First-principles data

Sb2Te2O7 [C2/m, #12]; r²SCAN+rVV10; avg. Bader charge (Sb): 1.99 e; avg. Bader charge (Te): 2.42 e; avg. Bader charge (O): -1.26 e